Calculated properties

According to r2SCAN, the neutral nitrogen vacancy in Sc$_3$Zr$_2$N$_4$ (space group No. 12) (in the nitrogen-rich limit) has a defect formation energy of 4.47 eV. According to r2SCAN, the neutral oxygen vacancy in AlTaO$_4$ (space group No. 109) (in the oxygen-rich limit) has a defect formation energy of 6.93 eV.